Simulation summary

LDA run on KLiNb2O6 (space group R32), at 16 GPa finished: effective mass of electrons = 0.49 m₀
GW (G0W0@PBE) run on TiGeO₄ (space group Cmmm), +1.6% isotropic strain within the (001) plane finished: computed electronic band gap = 2.8 eV